DFT results

With r²SCAN, we obtain for In9Cu2Y3 (Immm) a states at the Fermi level of 0.37 per eV per atom.
With r²SCAN, we obtain for Al3Ga4AuSr2 (P-4m2) a states at the Fermi level of 0.27 per eV per atom.
With r²SCAN, we obtain for Pu2RhKS4 (Cmcm) a states at the Fermi level of 0.84 per eV per atom.
With r²SCAN, we obtain for La2AuGa12 (P4/nbm) a states at the Fermi level of 0.27 per eV per atom.